Calculated properties

Compound, Space group, Theory, Isochore slope dP/dT at 300 K computed with a machine-learned force field [MPa/K]
iron protactinium oxide FePaO4, "I41/amd, #141", PET-OMat, 1.99